First-principles data

Calculations on an As dopant on a P site (As_P) (site 3 of 3) in La₂Ni₄GeP₃ [Cmm2] (1/9 substitution) with PBEsol+DMFT yield a largest persistent d-electron local moment in the paramagnet of 0.041 μB and a largest equal-time local magnetic moment of any d shell of 0.988 μB. With PBEsol+DMFT, we obtain for the (110) surface of Fe₂CoPtB₂ [Fmm2] (3.7 Å thick film) a largest persistent d-electron local moment in the paramagnet of 2.479 μB and a largest equal-time local magnetic moment of any d shell of 2.724 μB. Calculations on MgCo6GaC2 [Fm-3m] with PBEsol+DMFT yield a largest persistent d-electron local moment in the paramagnet of 0.318 μB and a largest equal-time local magnetic moment of any d shell of 1.443 μB. With PBEsol+DMFT, we obtain for a Na dopant on a Li site (Na_Li) in LiFeSiO₄ [Pc] (1/4 substitution) a largest persistent d-electron local moment in the paramagnet of 4.709 μB and a largest equal-time local magnetic moment of any d shell of 4.736 μB. With PBEsol+DMFT, we obtain for GeCr2VSe6 [R3] a largest persistent d-electron local moment in the paramagnet of 3.276 μB and a largest equal-time local magnetic moment of any d shell of 3.499 μB. With PBEsol+DMFT, we obtain for a Cl dopant on a F site (Cl_F) in elpasolite-type K₂LiFeF₆ [Fm3̄m] (1/24 substitution) a largest persistent d-electron local moment in the paramagnet of 4.809 μB and a largest equal-time local magnetic moment of any d shell of 4.827 μB. Calculations on the (101) surface of MgTi [P4/nmm] (10.9 Å thick film) with PBEsol+DMFT yield a largest persistent d-electron local moment in the paramagnet of 0.537 μB, a largest equal-time local magnetic moment of any d shell of 1.829 μB and a quasiparticle mass enhancement factor m*/m_b of 1.271. Calculations on MgCu₂Zn₃O₆ [P31m] with PBEsol+DMFT yield a largest persistent d-electron local moment in the paramagnet of 0.949 μB and a largest equal-time local magnetic moment of any d shell of 0.978 μB. Calculations on a Mn dopant on a Cr site (Mn_Cr) (site 1 of 2) in CaCrF₅ [C2/m] (1/4 substitution) with PBEsol+DMFT yield a largest persistent d-electron local moment in the paramagnet of 3.913 μB and a largest equal-time local magnetic moment of any d shell of 3.957 μB. Calculations on the (100) surface of W₂Pt₄Ni₃ [C2/m] (8.1 Å thick film) with PBEsol+DMFT yield a largest persistent d-electron local moment in the paramagnet of 0.410 μB, a largest equal-time local magnetic moment of any d shell of 1.041 μB and a quasiparticle mass enhancement factor m*/m_b of 1.415. With PBEsol+DMFT, we obtain for the (010) surface of FeBi2SnO6 [P21/c] (12.0 Å film) a largest persistent d-electron local moment in the paramagnet of 3.849 μB and a largest equal-time local magnetic moment of any d shell of 3.871 μB. With PBEsol+DMFT, we obtain for a Zn dopant on a Tl site (Zn_Tl) in Tl₂MnSnTe₄ [I4̄2m] (1/8 substitution) (remark: not the ground state) a largest persistent d-electron local moment in the paramagnet of 4.789 μB and a largest equal-time local magnetic moment of any d shell of 4.812 μB. With PBEsol+DMFT, we obtain for a neutral Rh antisite on the Y site (Rh_Y) in Y₃Rh₂AgIn₃ [P31m] (supercell size: 27 atoms) a largest persistent d-electron local moment in the paramagnet of 0.076 μB and a largest equal-time local magnetic moment of any d shell of 1.188 μB. Calculations on MnPt₂Cu₆ [C2/m] with PBEsol+DMFT (remark: not the ground state) yield a largest persistent d-electron local moment in the paramagnet of 3.707 μB and a largest equal-time local magnetic moment of any d shell of 3.833 μB. Calculations on the (010) surface of SrRh₂B₂ [Fddd] (9.3 Å thick film) with PBEsol+DMFT yield a largest persistent d-electron local moment in the paramagnet of 0.035 μB, a largest equal-time local magnetic moment of any d shell of 1.207 μB and a quasiparticle mass enhancement factor m*/m_b of 1.035. With PBEsol+DMFT, we obtain for CrPdPt₂ [P4/mmm] a largest persistent d-electron local moment in the paramagnet of 3.521 μB and a largest equal-time local magnetic moment of any d shell of 3.764 μB. With PBEsol+DMFT, we obtain for an I dopant on a Te site (I_Te) (site 1 of 3) in TiPt₂Se₃Te₃ [P3m1] (1/12 substitution) a largest persistent d-electron local moment in the paramagnet of 0.451 μB and a largest equal-time local magnetic moment of any d shell of 1.506 μB. With PBEsol+DMFT, we obtain for the (100) surface of Co2Ni3Cu2 [I4mm] (6.1 Å film) a largest persistent d-electron local moment in the paramagnet of 1.570 μB, a largest equal-time local magnetic moment of any d shell of 1.847 μB and a quasiparticle mass enhancement factor m*/m_b of 3.369. Calculations on Ni₂PO₅ [Fddd] with PBEsol+DMFT yield a largest persistent d-electron local moment in the paramagnet of 1.469 μB and a largest equal-time local magnetic moment of any d shell of 1.677 μB. With PBEsol+DMFT, we obtain for a neutral Mn antisite on the Ni site (Mn_Ni) (site 2 of 5) in MnNi₁₄As [P4/mmm] (supercell size: 32 atoms) a largest persistent d-electron local moment in the paramagnet of 3.547 μB and a largest equal-time local magnetic moment of any d shell of 3.703 μB. With PBEsol+DMFT, we obtain for Zr substituting for Sc in Sc2NiAl8 [P4/mmm] (1 in 8) a largest persistent d-electron local moment in the paramagnet of 0.023 μB and a largest equal-time local magnetic moment of any d shell of 0.946 μB. Calculations on a Fe dopant on a Si site (Fe_Si) (6-fold site) in Pt₂Si₃ [P6₃/mmc] (Fe doping level: 4.17%) with PBEsol+DMFT yield a largest persistent d-electron local moment in the paramagnet of 2.730 μB and a largest equal-time local magnetic moment of any d shell of 2.893 μB. Calculations on Pt₅PdCo₆ [Immm] with PBEsol+DMFT yield a largest persistent d-electron local moment in the paramagnet of 1.533 μB, a largest equal-time local magnetic moment of any d shell of 1.890 μB and a quasiparticle mass enhancement factor m*/m_b of 3.725. With PBEsol+DMFT, we obtain for the (101̄1) surface of karelianite (V₂O₃) (4.0 Å thick film) a largest persistent d-electron local moment in the paramagnet of 1.472 μB and a largest equal-time local magnetic moment of any d shell of 1.980 μB. Calculations on a Fe dopant on an Ir site (Fe_Ir) in LaIrNi₂ [R3m] (1/8 substitution) with PBEsol+DMFT yield a largest persistent d-electron local moment in the paramagnet of 2.321 μB and a largest equal-time local magnetic moment of any d shell of 2.594 μB. Calculations on Mn₃Fe₄Pd₃Ni₄ [P4mm] with PBEsol+DMFT yield a largest persistent d-electron local moment in the paramagnet of 3.678 μB and a largest equal-time local magnetic moment of any d shell of 3.803 μB. Calculations on a Fe dopant on a Cr site (Fe_Cr) in β-Cr₂N [P3̄1m] (Fe doping level: 16.7%) with PBEsol+DMFT yield a largest persistent d-electron local moment in the paramagnet of 1.226 μB and a largest equal-time local magnetic moment of any d shell of 2.193 μB. Calculations on Ti₃Zn₃N [Fd3̄m] with PBEsol+DMFT yield a largest persistent d-electron local moment in the paramagnet of 0.237 μB and a largest equal-time local magnetic moment of any d shell of 1.636 μB. Calculations on the (100) surface of Ca₂Ir₂Ni [Immm] (4.3 Å thick film) with PBEsol+DMFT yield a largest persistent d-electron local moment in the paramagnet of 0.504 μB, a largest equal-time local magnetic moment of any d shell of 0.990 μB and a quasiparticle mass enhancement factor m*/m_b of 2.208. Calculations on a Cd dopant on a Mn site (Cd_Mn) in CuMnTe₂ [P4̄m2] (Cd doping level: 10%) with PBEsol+DMFT yield a largest persistent d-electron local moment in the paramagnet of 4.105 μB and a largest equal-time local magnetic moment of any d shell of 4.186 μB. With PBEsol+DMFT, we obtain for MnCo2NiPt4 [Fmm2] a largest persistent d-electron local moment in the paramagnet of 3.874 μB and a largest equal-time local magnetic moment of any d shell of 3.992 μB. With PBEsol+DMFT, we obtain for a Si dopant on a Ga site (Si_Ga) (site 1 of 2) in MnRu₄FeGa₂ [P4/mmm] (1/8 substitution) a largest persistent d-electron local moment in the paramagnet of 3.109 μB and a largest equal-time local magnetic moment of any d shell of 3.378 μB.